First-principles data

Within binary-encounter-Bethe (BEB) theory on Hartree-Fock orbitals with an ωB97M-V threshold, gaseous SiF3(NCO) (name: trifluoro(isocyanato)silane) (remark: not checked against measurements) is found to have a total electron-impact ionization cross section at 200 eV of 7.59 Å², a total electron-impact ionization cross section at 500 eV of 4.98 Å² and a total electron-impact ionization cross section at 1000 eV of 3.16 Å².

gaseous ClF5 (name: chlorine pentafluoride) was studied in binary-encounter-Bethe (BEB) theory on Hartree-Fock orbitals with an ωB97M-V threshold (remark: not checked against measurements), where its total electron-impact ionization cross section at 200 eV equals 6.78 Å², its total electron-impact ionization cross section at 500 eV equals 4.62 Å² and its total electron-impact ionization cross section at 1000 eV equals 2.98 Å².

Within binary-encounter-Bethe (BEB) theory on Hartree-Fock orbitals with an ωB97M-V threshold, gaseous VF5 (name: vanadium pentafluoride) (remark: not checked against measurements; its ionization threshold is unsure; Hartree-Fock's electronic state may differ from DFT's) is found to have a total electron-impact ionization cross section at 200 eV of 7.07 Å², a total electron-impact ionization cross section at 500 eV of 4.87 Å² and a total electron-impact ionization cross section at 1000 eV of 3.15 Å².

gaseous SO2 (name: sulfur dioxide) was studied in binary-encounter-Bethe (BEB) theory on Hartree-Fock orbitals with an ωB97M-V threshold (remark: not checked against measurements), where its total electron-impact ionization cross section at 200 eV equals 4.29 Å², its total electron-impact ionization cross section at 500 eV equals 2.69 Å² and its total electron-impact ionization cross section at 1000 eV equals 1.67 Å².

Within binary-encounter-Bethe (BEB) theory on Hartree-Fock orbitals with an ωB97M-V threshold, gaseous MgF2 (name: magnesium difluoride) (remark: not checked against measurements; its ionization threshold is unsure; may be too high, from the shift of the highest orbital) is found to have a total electron-impact ionization cross section at 200 eV of 4.11 Å², a total electron-impact ionization cross section at 500 eV of 2.65 Å² and a total electron-impact ionization cross section at 1000 eV of 1.67 Å².

Within binary-encounter-Bethe (BEB) theory on Hartree-Fock orbitals with an ωB97M-V threshold, gaseous Si(CF3)Cl3 (name: trichloro(trifluoromethyl)silane) (remark: not checked against measurements) is found to have a total electron-impact ionization cross section at 200 eV of 12.0 Å², a total electron-impact ionization cross section at 500 eV of 7.36 Å² and a total electron-impact ionization cross section at 1000 eV of 4.55 Å².

gaseous CF2Cl2 (name: dichlorodifluoromethane) was studied in binary-encounter-Bethe (BEB) theory on Hartree-Fock orbitals with an ωB97M-V threshold (remark: not checked against measurements), where its total electron-impact ionization cross section at 200 eV equals 7.41 Å², its total electron-impact ionization cross section at 500 eV equals 4.59 Å² and its total electron-impact ionization cross section at 1000 eV equals 2.84 Å².

Within binary-encounter-Bethe (BEB) theory on Hartree-Fock orbitals with an ωB97M-V threshold, gaseous MnO3 (name: manganese trioxide) (remark: not checked against measurements; its ionization threshold is unsure; Hartree-Fock's electronic state may differ from DFT's) is found to have a total electron-impact ionization cross section at 200 eV of 5.56 Å², a total electron-impact ionization cross section at 500 eV of 3.72 Å² and a total electron-impact ionization cross section at 1000 eV of 2.39 Å².

gaseous TiOF2 (name: difluorooxotitanium) was studied in binary-encounter-Bethe (BEB) theory on Hartree-Fock orbitals with an ωB97M-V threshold (remark: not checked against measurements; its ionization threshold is unsure; Hartree-Fock's electronic state may differ from DFT's), where its total electron-impact ionization cross section at 200 eV equals 5.62 Å², its total electron-impact ionization cross section at 500 eV equals 3.72 Å² and its total electron-impact ionization cross section at 1000 eV equals 2.37 Å².

Within binary-encounter-Bethe (BEB) theory on Hartree-Fock orbitals with an ωB97M-V threshold, gaseous S2F10 (name: disulfur decafluoride) (remark: not checked against measurements; its ionization threshold is unsure) is found to have a total electron-impact ionization cross section at 200 eV of 12.5 Å², a total electron-impact ionization cross section at 500 eV of 8.62 Å² and a total electron-impact ionization cross section at 1000 eV of 5.58 Å².

gaseous [ZnF2]2 (name: zinc difluoride dimer) was studied in binary-encounter-Bethe (BEB) theory on Hartree-Fock orbitals with an ωB97M-V threshold (remark: not checked against measurements; its ionization threshold is unsure), where its total electron-impact ionization cross section at 200 eV equals 8.65 Å², its total electron-impact ionization cross section at 500 eV equals 6.24 Å² and its total electron-impact ionization cross section at 1000 eV equals 4.18 Å².

Within binary-encounter-Bethe (BEB) theory on Hartree-Fock orbitals with an ωB97M-V threshold, gaseous CF3SO3H (name: trifluoromethanesulfonic acid) (remark: not checked against measurements) is found to have a total electron-impact ionization cross section at 200 eV of 9.13 Å², a total electron-impact ionization cross section at 500 eV of 6.03 Å² and a total electron-impact ionization cross section at 1000 eV of 3.84 Å².

Within binary-encounter-Bethe (BEB) theory on Hartree-Fock orbitals with an ωB97M-V threshold, gaseous SnF3Br (name: bromotrifluorotin) (remark: not checked against measurements) is found to have a total electron-impact ionization cross section at 200 eV of 7.47 Å², a total electron-impact ionization cross section at 500 eV of 4.68 Å² and a total electron-impact ionization cross section at 1000 eV of 2.92 Å².

gaseous SF4 (name: sulfur tetrafluoride) was studied in binary-encounter-Bethe (BEB) theory on Hartree-Fock orbitals with an ωB97M-V threshold (remark: not checked against measurements), where its total electron-impact ionization cross section at 200 eV equals 5.78 Å², its total electron-impact ionization cross section at 500 eV equals 3.90 Å² and its total electron-impact ionization cross section at 1000 eV equals 2.50 Å².

gaseous CH2FCF3 (name: 1,1,1,2-tetrafluoroethane) was studied in binary-encounter-Bethe (BEB) theory on Hartree-Fock orbitals with an ωB97M-V threshold (remark: not checked against measurements; its ionization threshold is unsure), where its total electron-impact ionization cross section at 200 eV equals 6.70 Å², its total electron-impact ionization cross section at 500 eV equals 4.49 Å² and its total electron-impact ionization cross section at 1000 eV equals 2.87 Å².

Within binary-encounter-Bethe (BEB) theory on Hartree-Fock orbitals with an ωB97M-V threshold, gaseous FNO2 (name: nitryl fluoride) (remark: not checked against measurements) is found to have a total electron-impact ionization cross section at 200 eV of 4.30 Å², a total electron-impact ionization cross section at 500 eV of 2.86 Å² and a total electron-impact ionization cross section at 1000 eV of 1.82 Å².